{"compound": "Bi4 S7 Sn1", "space_group": "P3̄m1", "method": "LDA", "lowest zone-center optical phonon frequency (negative if imaginary) [cm⁻¹]": 20.83}
{"compound": "Ir1 La1 Si3", "space_group": "I4mm", "method": "HSE06", "lowest zone-center optical phonon frequency (negative if imaginary) [cm⁻¹]": 120.7}
{"compound": "C5 Nb2 Si2 Zr1", "space_group": "P3m1", "method": "HSEsol", "lowest zone-center optical phonon frequency (negative if imaginary) [cm⁻¹]": 35.79}
{"compound": "CoPt3O6", "space_group": "Cmmm", "system": "at 4 GPa", "method": "PBEsol", "remark": "not the ground state", "lowest zone-center optical phonon frequency (negative if imaginary) [cm⁻¹]": 116.6}
{"compound": "Mg2NiN2", "space_group": "C2/m", "method": "r2SCAN", "lowest zone-center optical phonon frequency (negative if imaginary) [cm⁻¹]": 142.9}
{"compound": "Sc2Te", "space_group": "I4/mmm", "system": "-3% biaxial strain in the (001) plane", "method": "PET-OMat-S (machine-learned potential)", "lowest zone-center optical phonon frequency (negative if imaginary) [cm⁻¹]": 87.40}
{"compound": "As1 Li2 P1 Zn2", "space_group": "Cm", "system": "ε = +2.4% along [100], all other strain components zero", "method": "PBEsol", "lowest zone-center optical phonon frequency (negative if imaginary) [cm⁻¹]": 83.87}
{"compound": "Cu1 Mo1 Ni1 Ti3", "space_group": "I4/mmm", "method": "CHGNet 0.3.0 (machine-learned potential)", "lowest zone-center optical phonon frequency (negative if imaginary) [cm⁻¹]": 36.80}
{"compound": "palladium dioxide (PdO₂)", "space_group": "R3̄m", "method": "optPBE-vdW", "lowest zone-center optical phonon frequency (negative if imaginary) [cm⁻¹]": 462.7}
{"compound": "Sn1 Te4 Zn2", "space_group": "I4̄", "method": "LDA", "lowest zone-center optical phonon frequency (negative if imaginary) [cm⁻¹]": 53.07}
{"compound": "Al1 Ga2 N2 Sb1", "space_group": "Cm", "method": "PBEsol", "lowest zone-center optical phonon frequency (negative if imaginary) [cm⁻¹]": 75.41}
{"compound": "Ga1 Mg2 Si1", "space_group": "Amm2", "system": "uniaxial strain ε = -2.25% along [100]", "method": "HSE06", "lowest zone-center optical phonon frequency (negative if imaginary) [cm⁻¹]": 126.7}
{"compound": "copper(I) telluride (Cu₂Te)", "space_group": "C2/m", "method": "rVV10", "lowest zone-center optical phonon frequency (negative if imaginary) [cm⁻¹]": 55.91}
{"compound": "Au2 Ca2 P1 Sb1", "space_group": "P3m1", "system": "P = 1 GPa", "method": "SevenNet-l3i5 (machine-learned potential)", "lowest zone-center optical phonon frequency (negative if imaginary) [cm⁻¹]": 48.89}
{"compound": "Cu1 Nb5", "space_group": "Cmmm", "method": "r2SCAN", "lowest zone-center optical phonon frequency (negative if imaginary) [cm⁻¹]": 110.5}
{"compound": "SnMg3O4", "space_group": "P-4m2", "method": "optB88-vdW", "lowest zone-center optical phonon frequency (negative if imaginary) [cm⁻¹]": -48.99}
{"compound": "N6 Ta1 W5", "space_group": "P3m1", "method": "PBEsol", "lowest zone-center optical phonon frequency (negative if imaginary) [cm⁻¹]": 22.35}
{"compound": "Hf4 Mo1 Pd1", "space_group": "P4/mmm", "method": "MACE-MPA-0 (machine-learned potential)", "lowest zone-center optical phonon frequency (negative if imaginary) [cm⁻¹]": 48.04}
{"compound": "scandium digermanide (ScGe₂)", "space_group": "Cmcm", "system": "uniaxial strain ε = +3.6% along [001]", "method": "HISS", "lowest zone-center optical phonon frequency (negative if imaginary) [cm⁻¹]": 85.35}
{"compound": "Na1 Nb1 Rb2 Se4", "space_group": "I4̄2m", "method": "r2SCAN", "lowest zone-center optical phonon frequency (negative if imaginary) [cm⁻¹]": 43.34}
{"compound": "Ba1 C2 Fe2", "space_group": "I4/mmm", "method": "AM05", "lowest zone-center optical phonon frequency (negative if imaginary) [cm⁻¹]": 95.50}
{"compound": "Al1 Se4 W1", "space_group": "Cmmm", "method": "PET-OMAD-S (machine-learned potential)", "lowest zone-center optical phonon frequency (negative if imaginary) [cm⁻¹]": -30.20}
{"compound": "Ag2 Al1 Sb1 Te4", "space_group": "I4̄", "method": "PET-OMat-S (machine-learned potential)", "lowest zone-center optical phonon frequency (negative if imaginary) [cm⁻¹]": 28.38}
{"compound": "WIr5Al4", "space_group": "P4/mmm", "method": "PBEsol", "lowest zone-center optical phonon frequency (negative if imaginary) [cm⁻¹]": 59.91, "ab-plane electron-phonon resistivity at 300 K [micro-ohm cm]": 10.20, "c-axis electron-phonon resistivity at 300 K [micro-ohm cm]": 11.01, "electron-phonon mass enhancement parameter λ": 0.475, "electronic MFP λ_e (T = 300 K) [nm]": 26.48}